DFT results

Q: What does r2SCAN meta-GGA give for Zr6Ga2P [P-62m, No. 189]?
A: The density of states within about 0.2 eV of the Fermi level is 0.790 states/eV per atom.

Q: What does DFT (PBEsol) give for Li2CdGeSe4 [I-42m, No. 121] (remark: doubtful)?
A: The mean electronic relative permittivity is 8.374 and the long-wavelength refractive index (mean over directions) is 2.894.

Task: estimate the r2SCAN meta-GGA result for RbKBi2F8 [C2/m, No. 12].
Answer: density 5.431 g/cm³, mean distance to the nearest neighbour 2.380 Å, lattice constant a 14.43 Å, lattice constant b 4.148 Å, lattice constant c 7.195 Å and β of the conventional cell 99.52 °

Task: estimate the r2SCAN meta-GGA result for InGaN2 [R3m, No. 160] (at 8 GPa).
Answer: change in volume -4.428 %

Task: estimate the HSE06 hybrid DFT result for Cd3HgBi4As4 [P3m1, No. 156].
Answer: formation energy 0.07 eV/atom

Task: estimate the HSE06+D3 result for C2INO [P-1, No. 2] (at 8 GPa).
Answer: volume 15.0 Å³/atom

Measurements on Ga2O3 (C2/m) find an electronic permittivity of 3.61. Measurements on Ga2O3 (β, C2/m) find a refractive index of 1.95 (at 589 nm).
Task: estimate the r2SCAN meta-GGA result for Ga2O3 [Ia-3].
Answer: lowest optical phonon at the zone centre (negative if imaginary) 144.7 cm⁻¹, mean electronic relative permittivity 3.919, long-wavelength refractive index (mean over directions) 1.980 and birefringence (extraordinary less ordinary index) 0.000

Q: What does vdW-DF3-opt2 give for Ti2CuAl [Amm2, No. 38]?
A: The volume is 15.3 Å³/atom.

Q: What does DFT (PBEsol) give for Al4P2AsSb [Pmm2, No. 25]?
A: The lattice constant a is 4.026 Å, the lattice constant b is 8.061 Å, the lattice constant c is 5.683 Å, the density is 3.301 g/cm³ and the mean distance to the nearest neighbour is 2.434 Å.

Q: What does MACE-MPA-0 (machine-learned potential) give for HfRh2Ni [P4/mmm, No. 123]?
A: The lowest optical phonon at the zone centre (negative if imaginary) is 109.3 cm⁻¹.

Task: estimate the rMS-RPBEl result for Ca2LaSc [P4mm, No. 99] (on the lattice of Ca2LaY).
Answer: density of states within about 0.2 eV of the Fermi level 1.429 states/eV per atom and mean Fermi velocity 1.245 10⁵ m/s

Task: estimate the BEEF-vdW result for Sn2Te5 [C2/m, No. 12] (remark: doubtful).
Answer: mean electron effective mass 0.19 m_e

Q: What does GFN1-xTB (tight binding) give for B2NP [P-4m2, No. 115] (at 4 GPa)?
A: The volume is 8.7 Å³/atom.

Q: What does HSE06+D3(BJ) give for CdSbI [P2_1/m, No. 11]?
A: The theoretical band gap is 0.80 eV.

Q: What does r2SCAN meta-GGA give for Au2PdCuIn2 [P-4m2, No. 115]?
A: The volume is 20.0 Å³/atom.

Task: estimate the DFT-LDA result for Mg3Au2Zn [Cmmm, No. 65].
Answer: density of states within about 0.2 eV of the Fermi level 0.289 states/eV per atom

Task: estimate the DFT (PBEsol) result for AgAlSiO4 [I-4, No. 82].
Answer: volume 13.3 Å³/atom

Task: estimate the rev-vdW-DF2 result for Pb2Sn2SeTe3 [R3m, No. 160].
Answer: volume 32.0 Å³/atom

Q: What does HISS give for Na2LiMoF6 [Fm-3m, No. 225] (remark: without LO-TO splitting)?
A: The highest zone-center phonon frequency is 601 cm-1.

Q: What does EAM (force field) give for FeMo3Al2 [P3m1, No. 156] (remark: not the ground state)?
A: The transverse speed of sound in a polycrystal is 2.634 km/s and the elastic Debye temperature is 350.7 K.

Q: What does PBEsol+SOC give for VSnS2Te2 [P3m1, No. 156]?
A: The density of states within about 0.2 eV of the Fermi level is 0.396 states/eV per atom, the largest spin moment on one atom is 0.990 μB and the largest orbital moment on one atom, in size is 0.011 μB.

Task: estimate the DFT (PBEsol) result for LaSc2In2Ga [I4/mmm, No. 139].
Answer: longitudinal speed of sound in a polycrystal 4.070 km/s, transverse speed of sound in a polycrystal 2.117 km/s and elastic Debye temperature 248.2 K

Q: What does DFT-LDA give for LaCoC2 [Amm2, No. 38]?
A: The formation energy is -0.31 eV/atom.

Task: estimate the r2SCAN meta-GGA result for Ag2CuSbS4 [I-42m, No. 121].
Answer: formation energy -0.22 eV/atom

Task: estimate the PET-MAD-S 1.6+D3(BJ) (machine-learned potential) result for Ag3VSe4 [P-43m, No. 215].
Answer: longitudinal speed of sound in a polycrystal 2.658 km/s, transverse speed of sound in a polycrystal 1.448 km/s and elastic Debye temperature 156.9 K

Task: estimate the vdW-DF-cx result for LaNi2Si2 [I4/mmm, No. 139].
Answer: density of states within about 0.2 eV of the Fermi level 0.790 states/eV per atom

Q: What does mBEEF give for Hf3CO2 [Immm, No. 71] (+2% biaxial strain in the (001) plane, other dimensions held)?
A: The density of states within about 0.2 eV of the Fermi level is 0.308 states/eV per atom.

Q: What does r2SCAN meta-GGA give for HfO2 [C2/m, No. 12]?
A: The lowest optical phonon at the zone centre (negative if imaginary) is 123.6 cm⁻¹.

Q: What does r2SCAN+D3(BJ) give for HfSnS2Te2 [P3m1]?
A: The lowest optical phonon at the zone centre (negative if imaginary) is 16.77 cm⁻¹.

Q: What does HISS give for RhP [P6_3/mmc, No. 194]?
A: The volume is 14.0 Å³/atom.

Q: What does DFT (PBEsol) give for Ga2AlPAs2 [Cm, No. 8]?
A: The volume is 21.8 Å³/atom.

Task: estimate the OFR2 result for AlSnS2 [R-3m, No. 166].
Answer: formation energy -0.82 eV/atom